zirconium telluride (ZrTe₂) [R3̄m, #166] (under uniaxial strain of -1.2% in the [112̄0] direction) was studied in r2SCAN+D3(BJ), where its lowest optical phonon at the zone centre (negative if imaginary) equals 101.8 cm⁻¹.
AgAt [F4̄3m, #216] was studied in PET-MAD-S 1.6 (machine-learned potential) (remark: without LO-TO splitting), where its highest zone-center phonon frequency equals 88 cm⁻¹.
BeCd₃S₂Se₂ [R3m, #160] ((101̄0) biaxial strain, ε = -0.5%) was studied in DFT (PBEsol) (remark: doubtful), where its static dielectric constant equals 10.2.
Rb₂TiCl₂Br₄ [C2/m, #12] was studied in DFT (PBEsol) (remark: without LO-TO splitting), where its highest zone-center phonon frequency equals 337 cm⁻¹.